First-principles data

| Crystal | Space group | Case | Method | Remark | Result |
|---|---|---|---|---|---|
| InGaZnO4 in a low-density amorphous state at 5.24 g/cm³ | - | Ga atom (bonded to 4 O; 3.07 Å from the defect) at an O vacancy (charge +2; the missing O was bonded to 2 Ga and 1 Zn; nearest metals Zn at 2.8 Å, Ga at 3.0 Å, Ga at 3.1 Å, Ga at 3.1 Å and Zn at 3.1 Å) | r2SCAN | not checked against measurements; a learned potential made the glass; includes a lasting rearrangement of the glass; without the cell's charged background, about 0.2 eV higher per unit of positive charge; with the core hole its sign may differ | ΔE_B(Ga 1s, initial state) with respect to the pristine-film Ga average 0.30 eV; ΔE_B(Ga 1s, initial state) with respect to the same site in the defect-free cell 0.34 eV |
| zinc blende SiGe | F-43m | migration of the Na interstitial, an ordered alloy, path: the lowest for long-range travel, charge +1 | HSE06 | not checked against measurements | minimum eigenvalue of ΔP_ij = P_ij(saddle) − ⟨P_ij(ground state)⟩, averaged over orientations, P being the elastic dipole tensor (positive for expansion) -4.5 eV; middle eigenvalue of ΔP = P_saddle − ⟨P_ground state⟩, with ⟨ ⟩ the average over orientations (positive for lattice expansion) 5.4 eV; largest eigenvalue of ΔP_ij = P_ij(saddle) − ⟨P_ij(ground state)⟩ averaged over orientations (positive for lattice expansion) 5.4 eV |
| AlN(10-10), with one NH2 on each top Al and one H on each top N | - | band of the symmetric N-H stretch of NH2 bonded to Al and Hf (one mode per cell) at the reacting site after the step N-H* + HfCl4 → N-HfCl3* + HCl, 0.9 nm² cell | HSE06-D3(BJ) | the product may have lower forms | d_avg of the bonds involved in the stretching mode 1.018 Å |
| bare (110) face of tungsten | - | reaction HfCl4 → HfCl3* + Cl* at a full inhibitor layer of methanesulfonic acid (bound by MeSO3H → CH3SO3* + ½ H2; 6.1 per nm²), less one molecule per cell,, 1.48 nm² cell | r2SCAN+rVV10 | not checked against measurements; from a constrained structure, not a true saddle; the inhibitors move aside, over an unknown barrier; the top may be a constrained point on the way into the layer | energy of the transition state with respect to the separated reactants -0.71 eV; ΔE_TS = E_TS(with inhibitor) − E_TS(without inhibitor), best site on each surface 2.31 eV |
| isolated neutral B–F atom pair | - | lowest electronic state found, classical scattering by the repulsive part of the potential, by centre-of-mass energy | scalar-relativistic LDA | not checked against measurements | σ_m at 100 eV 1.13 Å²; σ_m at 300 eV 0.612 Å²; σ_m at 1000 eV 0.217 Å²; σ_m at 3000 eV 0.0707 Å² |
| gas-phase reaction GeH2(PH3) → GeH2 + PH3 | - | - | ωB97M(2)//PBE0-D3(BJ) | not checked against measurements | bond dissociation enthalpy at 298 K 83.4 kJ/mol |
| interstitial C impurity at the (1 -4 0)/(-10 -2 7) asymmetric Σ51 boundary, 48.9°, in bcc Mo | - | site ranked 117 of 123 from the most stable by a learned potential, 0.81 solute atoms per nm² | r2SCAN | - | minimum C-Mo distance 1.93 Å; QTAIM (Bader) atomic charge of the C solute -1.54 e; Voronoi cell volume of the C solute 9.2 Å^3 |
| amorphous In-Ga oxide (In:Ga = 1:2) | - | Ga atom (bonded to 4 O; to 5 O without the defect; 3.48 Å from the defect) at an O vacancy (charge +2; the missing O was bonded to 1 In and 2 Ga; nearest metals Ga at 1.8 Å, Ga at 2.2 Å, In at 2.7 Å, Ga at 3.5 Å and Ga at 3.5 Å) | r2SCAN | such values missed their lab check; a learned potential made the glass; includes a lasting rearrangement of the glass; the sign means little, as η is near 1 | ⁷¹Ga quadrupole coupling C_Q (eQV_zz/h) -30.4 MHz; quadrupolar asymmetry 0.92 |
| the (41-54) twin boundary in WC-type MoP | - | - | r2SCAN + Landauer transport | this method missed its lab check on pure metals' clean boundaries | resistance–area product (RA) 1.67 fΩ m²; mean electron reflection probability 52.9 %; Landauer conductance per unit cross-sectional area 0.3171 ×10¹⁵ S/m² |
| gas-phase dissociation MoO2Cl2(NMe3)⁺ (in loosely held pieces) → MoO2Cl2 + NMe3⁺ | - | - | ωB97M-V//ωB97X-D3(BJ) | not checked against measurements | dissociation energy D_0 0.38 eV |
| NiCl2/SiHCl3/H2 thermal ALD process for Ni2Si on Ni-terminated δ-Ni2Si(100) (indexed with b < a < c) | - | doses: 10 Pa for 2 s then 100 Pa for 10 s then 100 Pa for 10 s, with 5 s purges | a mean-field microkinetic model on rev-vdW-DF2 (worse than guessing on published processes) | this model missed its lab check; growth from the precursor alone may be false; saturation is unsure, as dense layers rebuild the surface; unlimited, CVD-like growth from an endless supply of gas, with solid NiCl2 favoured; the amount may depend on the film's assumed reach | net growth per cycle (GPC) of Ni at 300 °C 33 atoms/nm²; net growth per cycle (GPC) of Si at 300 °C 16 atoms/nm² |
| Zr2Cu | I4/mmm | r2SCAN structure | r2SCAN | the lattice has imaginary phonons at 295 K in one or more functionals | ρλ along the a axis at constant λ 14.0 ×10⁻¹⁶ Ω m²; product of bulk resistivity and electron mean free path for current along c, with constant mean free path 22.6 ×10⁻¹⁶ Ω m²; resistivity times electron mean free path (same λ for all states, from the directional mean of the conductivity) 16.0 ×10⁻¹⁶ Ω m² |
| otherwise H-passivated Si(001)-2×1 surface | - | reaction SiH2Cl2(g) → SiH2Cl* + Cl* (dissociative adsorption; SiH2Cl goes to the C atom and Cl to the Si atom) at the two atoms of one dimer (bare Si and bare C), 2.36 nm² cell | ωB97M-V//r2SCAN+rVV10 with a CCSD(T) cluster correction | r2SCAN+rVV10 missed its lab check on barriers | activation barrier relative to the adsorbed state 0.19 eV; E_TS − E(separated reactants) -0.29 eV; reverse activation barrier E_a(rev) 2.10 eV; overall activation energy, largest rise from any state to a later one 0.19 eV |
| monoclinic (P21/c) Hf0.5Zr0.5O2 with Ce on 6.25% of the cation sites | - | clamped to the polar phase's (111) plane at +2% biaxial strain, in its own lowest orientation, one quasi-random Hf15Zr15Ce2O64 cell | LDA | not checked against measurements | minimum pseudocubic lattice parameter 4.935 Å; intermediate pseudocubic lattice parameter 5.077 Å; maximum pseudocubic lattice parameter 5.303 Å |
| otherwise H-covered Ge(001)-2×1 | - | reaction SiH2Cl2(g) → SiH2Cl* + Cl* (dissociative adsorption) at the two atoms of one dimer (bare Ge and bare Ge), 2.56 nm² cell | RPBE//r2SCAN+rVV10 | r2SCAN+rVV10 missed its lab check on barriers | activation barrier relative to the adsorbed state 0.34 eV; E_TS − E(separated reactants) 0.55 eV; reverse activation barrier E_a(rev) 1.31 eV; overall activation energy, largest rise from any state to a later one 0.55 eV |
| lone Fe atom on a substrate-free pristine GaSe single layer | - | - | HSE06+rVV10 on r2SCAN+rVV10 geometries | not checked against measurements; a trap on the path costs more to leave | trans-sheet penetration energy barrier measured from the as-landed position 0.06 eV |
| the gas-phase oxidative addition Ru(PhEt) + NH3 → RuH(PhEt)(NH2) | - | PhEt: ethylbenzene | PBE0-D3(BJ)//ωB97X-D3(BJ) (ωB97X-V for some structures) | the same calculation in ωB97M-V missed its lab check on activation energies | enthalpic barrier at 298 K from infinitely separated reactants along the triplet reaction path 3.4 kJ/mol |
| (111) face of Si with one Si–H bond per top-layer atom | - | ordered monolayer of the alkene C13H26 (Si-H* + R-CH=CH2 → Si-CH2CH2R*, R = undecyl), 3.13 molecules per nm², 2 per cell | optB88-vdW on rev-vdW-DF2 geometries | this kind of calculation missed its lab check; such changes were mostly too negative | vacuum level shift ΔE_vac on coating, excluding band bending -0.61 eV |
| NiAl(110) slab, initially bare, with S surface coverage of 1.1 atoms per square nanometre | - | 0.92 nm² cell | r2SCAN+rVV10 | from a provisional projection | mean S-Ni ICOHP (added S bonded to 2 Al and 2 Ni) -1.79 eV; mean S-Ni bond order ICOBI (added S bonded to 2 Al and 2 Ni) 0.27; mean S-Al ICOHP (added S bonded to 2 Al and 2 Ni) -4.30 eV; mean S-Al bond order ICOBI (added S bonded to 2 Al and 2 Ni) 0.60 |
| InP(001)-(2×2), H-covered | - | neutral Ga atom on In's site, one H on each dimer, 1.39 nm² cell | rev-vdW-DF2//r2SCAN+rVV10 | r2SCAN+rVV10 missed its lab check | segregation energy from the tenth atomic layer to the second atomic layer (negative if favourable) 0.04 eV; segregation energy from the tenth atomic layer to the fourth atomic layer (negative if favourable) -0.18 eV; segregation energy from the tenth atomic layer to the sixth atomic layer (negative if favourable) 0.00 eV; segregation energy from the tenth atomic layer to the eighth atomic layer (negative if favourable) -0.05 eV |
| hafnium zirconate (HfZrO4) | Cmmm | Zr-site W (W_Zr) | r2SCAN | - | minimum W–O interatomic distance in charge state +2 1.92 Å; W displacement from the ideal lattice site, charge state +2 0.01 Å; minimum W–O interatomic distance in charge state 0 2.03 Å; W displacement from the ideal lattice site, charge state 0 0.00 Å; minimum W–O interatomic distance in charge state -1 2.12 Å; W displacement from the ideal lattice site, charge state -1 0.00 Å |
| gaseous Zr(CH3)Cl3 | - | - | ωB97X-D3(BJ) | - | permanent dipole moment 1.37 D |
| ionizing electron–SiF2(NCO) collision in the gas phase that yields the SiF2 cation, a neutral NCO fragment and 2 free electrons | - | - | PBE0-D3(BJ)//ωB97X-D3(BJ) | not checked against measurements | thermochemical threshold at 0 K 13.75 eV |
| SiOCH model surface of methylated a-SiO2 (2.8 Si-CH3/nm², 1.4 OH/nm²) | - | reaction O-[C4H12NSi]* + MoO2Cl2 → O-MoOCl2(O[C4H12NSi])* at a full inhibitor layer of bis(dimethylamino)dimethylsilane (bound by SiMe2(NMe2)2 + H* → SiC4H12N* + C2H7N; 0.7 per nm²), 1.45 nm² cell | rev-vdW-DF2//r2SCAN+rVV10 | not checked against measurements; from a constrained structure, not a true saddle; one patch of a glass that a learned potential made; the slab may have a lower form | energy of the transition state with respect to the separated reactants 1.36 eV; activation energy from the adsorbed state 1.79 eV |
| gas-phase dissociation Fe(C4H6)(CO) → Fe(CO) + 1,3-C4H6 | - | ligand: butadiene | r2SCAN-D4//ωB97X-D3(BJ) | not checked against measurements; a ground state's spin is unsure | energy required to break the bond at T = 0 K 2.62 eV |
| vacant O site near the interface of the HfO2/SiO2 stack on the (110) face of Si | - | 2.9 Å into the amorphous HfO2 from interface 2, the first interface of SiO2 with HfO2, at a site bonded to 4 Hf | HSE06 | one site in one model; shallow levels aren't counted; the defect moves or rebonds away from this site; a lower structure may be missing | stable defect charge state q from VBM to CBM of Si 2 e |
| Rh(CH2CHCH2) on Rh(211) | - | - | optB88-vdW//rev-vdW-DF2 | the same calculation in rev-vdW-DF2 missed its lab check | formation energy, ΔE_form, using solid Rh, CH4 gas and H2 gas as references 1.80 eV |
| Al5Mo | R-3c | - | PBEsol + defect scattering theory | not checked against measurements | ρ_0 per at.% excess Al (dilute limit, Al_Mo antisites) 67.5 μΩ cm |
| isolated neutral Zn–Br atom pair | - | lowest electronic state found, classical scattering by the repulsive part of the potential, by centre-of-mass energy | scalar-relativistic LDA | not checked against measurements | σ_m at 100 eV 3.76 Å²; σ_m at 300 eV 2.37 Å²; σ_m at 1000 eV 1.34 Å²; σ_m at 3000 eV 0.691 Å² |
| HF/GaN(0001) with OH and H2O on the top-layer Ga atoms in a 3:1 ratio | - | coverage 0.95 per nm², intact | ωB97M-V//r2SCAN+rVV10 | not checked against measurements; the slab has an unscreened polarization field; the surface is metastable, as it has a lower form | adsorption energy (negative if bound) -0.80 eV |
| isolated neutral Ne–Os atom pair | - | lowest electronic state found, relative to the separate atoms | scalar-relativistic MP2 | not checked against measurements; lacks spin-orbit coupling, which matters here | interatomic potential at 0.9 Å 127.7 eV; interatomic potential at 1 Å 80.85 eV; interatomic potential at 1.1 Å 51.20 eV; interatomic potential at 1.2 Å 32.47 eV; interatomic potential at 1.3 Å 20.79 eV; interatomic potential at 1.4 Å 13.62 eV |
| amorphous Al2O3 with 7.2 OH per nm² | - | reaction O-H* + AlMe3 → O-AlMe2* + CH4 (AlMe3 = trimethylaluminium) at a full inhibitor layer of (dimethylamino)trimethylsilane (bound by SiMe3(NMe2) + H* → SiC3H9* + C2H7N; 2.7 per nm²), 1.11 nm² cell | r2SCAN+rVV10 | one patch of a glass that a learned potential made; the slab has a lower form | d(H–C) of the reacting pair at the TS 1.33 Å; d(Al–O) of the reacting pair at the TS 2.89 Å; d(O–H) of the reacting pair at the TS 1.29 Å; d(Al–C) of the reacting pair at the TS 2.19 Å |